Computed values

HSE06 run on BaSrCd2F8 (Cm) (remark: doubtful: it includes the strain energy of another functional's geometry) finished: excess enthalpy over a mechanical mixture of Cmc21 BaCdF4 and Cmc21 SrCdF4 = 3.648 meV per atom